Calculated properties

r2SCAN+rVV10 gives C12H9AgN4O3 in P-1 an electron density-of-states effective mass of 10 m0, a Nc at 300 K of 8.2e+20 cm⁻³, a splitting between the lowest and second-lowest conduction bands of 0.00 eV, a valence-band hole effective mass of 4.1 m0, a density-of-states mass md* for holes of 3.4 m0 and a valence-band effective DOS at 300 K of 1.5e+20 cm⁻³.